First-principles data

Compound  Symmetry  Method  Remark  Density of states N(E) averaged over approximately EF ± 0.4 eV [states/eV per atom]
Sr3NiAl3Ge2  #157  rev-vdW-DF2  doubtful: the cell isn't fully relaxed  0.472
BaLa8Ir4  #12  HSE06  -  0.723